First-principles data

With r2SCAN+SOC, we obtain for Si3CGe2 (Cm) a D(E) averaged from about 0.4 eV below to about 0.4 eV above EF of 0.036 states/eV per atom.

With r2SCAN+D3(BJ), we obtain for CuBa2LiP2 (P-6m2) an enthalpy of formation of -1.0 eV/atom.

With r2SCAN meta-GGA, we obtain for the (1 1 0) Mg2Ba3 surface (P4/mmm) (6.0 Å thin film) a vacuum work function of 2.3 eV.

Calculations on the (1 0 0) B19 AuTi martensite surface (9.2 Å thin film) with HSE06 hybrid DFT yield a net spin moment of 0.8 μ_B/atom.

With DFT (PBEsol), we obtain for the (1 0 1) Pt2Fe surface (I4/mmm) (13.2 Å thin film) a net spin moment of 1.2 μ_B/atom.

Calculations on AgPd2Sc3 (P4/mmm) with DFT (PBEsol) yield a volume per atom of 18 Å3/atom.

With r2SCAN+SOC, we obtain for the (10-10) V2Nb surface (P63/mmc) (8.7 Å thin film) a vacuum work function of 4.0 eV.

With DFT (PBEsol), we obtain for Ge3SnSiC3 (Cm) a mixing energy relative to Ge3Si2C3 and Ge3Sn2C3 in the Fmm2 structure of -9.283 meV atom⁻¹.

Calculations on Al8Cd2As7PS2 (Pm) with DFT (PBEsol) yield a volume per atom of 23 Å3/atom.

Calculations on the (100) surface of TiMoSi4 (C2/m) (13.5 Å film) with r2SCAN meta-GGA yield a vacuum work function of 4.6 eV.

With DFT-LDA, we obtain for the Cl_S defect in SiSSe (P-1) (substituted fraction x = 1/12) (remark: doubtful) a computed largest energy gap near the Fermi level of 0.993 eV.

With r2SCAN meta-GGA, we obtain for the v_C⁰ defect in VTiCSi (Pmm2) (supercell of 32 atoms) a D(E) averaged from about 0.4 eV below to about 0.4 eV above EF of 0.631 states/eV per atom.

With HSE06 hybrid DFT, we obtain for a neutral Ge vacancy in Ca3AuIn3Ge2 (P31m) (27-atom cell) a D(E) averaged from about 0.4 eV below to about 0.4 eV above EF of 0.204 states/eV per atom.

Calculations on the V_Sr⁰ defect (site 1 of 2) in GaFe2Sr3O9 (P-3m1) (supercell of 45 atoms) with MS0 yield a D(E) averaged from about 0.4 eV below to about 0.4 eV above EF of 0.161 states/eV per atom, a spin polarization around the Fermi energy of -11.99 %, a cell spin magnetic moment of 19 Bohr magnetons and a maximum local spin moment of 2.559 Bohr magnetons.

Calculations on the (0001) BiYO3 surface (R-3) (4.9 Å thin film) with DFT (PBEsol) yield an ionization energy of 2.6 eV.

Calculations on the (1 0 0) Co5Ta surface (Cmmm) (7.1 Å thin film) with EAM (force field) yield a specific surface energy of 2.1 J/m^2.

Calculations on the (1 0 0) AuHfN surface (I4/mmm) (3.9 Å thin film) with DFT (PBEsol) yield an E_vac − E_CBM of 4.1 eV.

Calculations on the Cd_Cu defect in Ga2Cu2STe3 (C2) (substituted fraction x = 1/8) with HSE06 hybrid DFT yield a computed largest energy gap near the Fermi level of 1.148 eV and a computed E_gap (HOMO-LUMO) of 0.000 eV.

With r2SCAN meta-GGA, we obtain for the Zn_Cd defect (site 2 of 2) in Cd2Ba2As3 (C2/m) (substituted fraction x = 1/12) a substitution energy E_sub of 0.1 eV.

With r2SCAN meta-GGA, we obtain for VIr2Al8 (Immm) a computed energy band gap of 0.0 eV.

Calculations on PtPdSi2 (Pmn21) with MACE-MPA-0 (machine-learned potential) yield a volume per atom of 15 Å3/atom.

With EAM (force field), we obtain for Ni4Pt5Fe4 (I4/m) a K0 of 194 GPa.

With DFT (PBEsol), we obtain for W substituting for Si (site 1 of 3) in HP2-SiS2 (P21/c) (1 in 12) a cell spin magnetic moment of 2 Bohr magnetons and a maximum local spin moment of 0.983 Bohr magnetons.

With DFT (PBEsol), we obtain for AlIrZrMg (F-43m) a hole conductivity effective mass (directional harmonic mean) of 0.617 m0, a shear modulus (VRH average) of 64.81 GPa, a VRH-averaged elastic modulus E of 170.0 GPa, a C11 of 194.5 GPa and a C12 of 128.6 GPa.